Simulation summary

ωB97M-V/SMD//B3LYP-D4 with no outer waters predicts that aqueous [MoO3(C2H4O2)]²⁻ (distorted trigonal bipyramidal, singlet, ligand bound by 2 alcohol O; ligand, in any protonation state: ethylene glycol) has a Mo IAO atomic charge of 1.81 e, an intrinsic atomic orbital charge on the ethylene glycol ligand of -1.20 e and a mean IAO partial charge per oxo oxygen of -0.87 e. RPBE//r2SCAN+rVV10 gives the removal of one surface atom as NiCl2(g) on Cl-covered NiAl(110) at a coverage of 4.3 Cl atoms/nm², starting from the clean surface (0.92 nm² cell) (remark: not checked against measurements; an upper bound) a removal energy at the easiest site found, with any ligands taken from the surface of 2.87 eV. rev-vdW-DF2 predicts that loss of one H atom from adsorbed CH3OH to the surface, forming CH2OH* and H*, on Si-terminated WSi2(112) in the tetragonal phase has a C-H bond length in the transition state (breaking bond) of 2.26 Å, a rigid-slab imaginary frequency at the first-order saddle point, given as a positive number of 230 cm-1, a q_Bader(ads) at the TS of -0.35 e and a zero-point energy correction to the forward activation energy of -0.20 eV. r2SCAN gives tetragonal SnO2 (P42/mnm) doped with 8.6×10²⁰ cm⁻³ H (1.56% of the O sites) (periodic array of neutral dopants, at the undoped r2SCAN lattice, no spin-orbit coupling) (remark: the same calculation in HSE06 missed its lab check) a m*e,opt of 0.445 m_0 and a plasma energy Ep without background dielectric screening of 1.63 eV. HSE06 gives cubic calcium platinum silicide (CaPtSi) (P2_13, #198) (r2SCAN structure) a specific Sharvin conductance, (001) plane of 0.186 ×10¹⁵ S/m², a specific Sharvin conductance, (110) plane of 0.200 ×10¹⁵ S/m² and a specific Sharvin conductance, (111) plane of 0.209 ×10¹⁵ S/m². RPA+rSE@PBEsol//r2SCAN+rVV10 gives ZnEt2 adsorbed on fluorinated α-Al2O3(0001), with 15.3 bridging F per nm² (coverage 0.73 per nm², intact) (remark: not checked against measurements) an E_slab+ads − E_slab − E_ads,free of -0.33 eV. r2SCAN gives diffusion of the Co vacancy in bulk CoSi2 (remark: this method missed its lab check) an E_mig of 2.63 eV. LAK ΔSCF on r2SCAN geometries predicts that an In atom (with a share of the trapped electrons; neighbours O at 2.21, 2.22, 2.24, 2.40 and 2.46 Å; nearest metal Zn at 3.02 Å; 2.93 Å from the defect) at interstitial H (charge -1; as a hydroxyl; nearest metals In at 2.6 Å, Zn at 2.6 Å, In at 2.6 Å, Zn at 2.7 Å and In at 2.9 Å) in amorphous In-Zn-O with In:Zn = 1:1 (remark: not checked against measurements; a learned potential made the glass; it may ionize in a larger cell; metals trap two of the electrons, and in HSE06 such forms are almost never as stable as charge +1; without the cell's charged background, about 0.2 eV higher per unit of positive charge) has an In 3d XPS binding energy shift vs. the mean over In atoms in the defect-free film of -0.23 eV.